First-principles data

NbW2Mo2 (Fmmm), (010) surface, 9.0 Å film
functional: PBE
remark: doubtful: it includes the strain energy of another functional's geometry
surface energy per unit area: 2.85 J m-2

beta-Si3N4 (P63/m), (0001) surface, 7.3 Å film
functional: LDA
remark: doubtful: it includes the strain energy of another functional's geometry
surface energy per unit area: 3.12 J m-2
observed: Si3N4 (phase not stated): mean surface energy = 1.8 J/m² (clean powder)

MoB4 (Immm), (110) surface, 15.2 Å film
functional: PET-OMAD-S (machine-learned potential)
surface energy per unit area: 2.28 J m-2

HfTiSi4 (F222), (110) surface, 8.5 Å film
functional: SevenNet-l3i5 (machine-learned potential)
surface energy per unit area: 2.02 J m-2

ordered KPbP0.5Sb0.5 (P3m1), (11-20) slab, film thickness 6.7 Å
functional: LDA
remark: doubtful: it includes the strain energy of another functional's geometry
surface energy per unit area: 0.41 J m-2

Cd2AsI (R3m), (11-20) slab, film thickness 4.5 Å
functional: PBEsol
surface energy per unit area: 0.18 J m-2

wurtzite ZnS (P63mc), (10-10) surface, 10.0 Å film
functional: Stillinger-Weber (force field)
surface energy per unit area: 1.03 J m-2

ordered Sc0.5Al0.5N (P4/mmm), (110) slab, film thickness 6.5 Å
functional: PBEsol
remark: doubtful: it includes the strain energy of another functional's geometry
surface energy per unit area: 1.22 J m-2